{"compound": "gaseous CoF", "system": "name: cobalt monofluoride", "method": "ωB97M-V//ωB97X-D3(BJ)", "remark": "a ground state's spin is unsure; spin-contaminated", "Co 4s AO contribution to the ionized MO (vertical ionization) [%]": 57, "Co 3d AO contribution to the ionized MO (vertical ionization) [%]": 40, "RMS radius of the vertically ionized orbital [Å]": 1.4}